BaTaO3 (P63/mmc) by r²SCAN => G 75 GPa, elastic modulus 196 GPa
Li2MgSiTe4 (I-4) by r2SCAN+rVV10 => G 11 GPa, elastic modulus 30 GPa
copper(I) iodide (CuI) (P-3m1) by r²SCAN => G 8 GPa, elastic modulus 22 GPa
BaSr11Fe8O24 (C2/m) by r²SCAN => G 58 GPa, elastic modulus 151 GPa
Mo7MnGe8Si8 (I4mm) by r²SCAN => G 159 GPa, elastic modulus 370 GPa
LaInSe2 (R-3m) by r²SCAN => G 19 GPa, elastic modulus 48 GPa
monoclinic molybdenum ditelluride by r2SCAN+rVV10 => G 18 GPa, elastic modulus 46 GPa
Zr3TiC4 (R-3m) by r²SCAN => G 170 GPa, elastic modulus 411 GPa
Cr3Sn4Sb3O20 (Cmm2) by r²SCAN => G 109 GPa, elastic modulus 280 GPa
Zr13Te18 (P-31m) by r2SCAN+D3 => G 27 GPa, elastic modulus 68 GPa
MgZn4Se5 (Pmn21) by r²SCAN => G 27 GPa, elastic modulus 71 GPa
Ge31MoAsTe7Se24 (Cm) by r2SCAN+rVV10 => G 25 GPa, elastic modulus 62 GPa
K2HfZr3N6 (Amm2) by r²SCAN => G 60 GPa, elastic modulus 158 GPa
barium zincate (BaZnO2) (I-42d) by r²SCAN => G 23 GPa, elastic modulus 65 GPa
Hg8GaGe2AsTe16 (P-4) by r2SCAN+rVV10 => G 15 GPa, elastic modulus 39 GPa
MnCrHfO7 (P-3) by r2SCAN+U+rVV10 => G 44 GPa, elastic modulus 107 GPa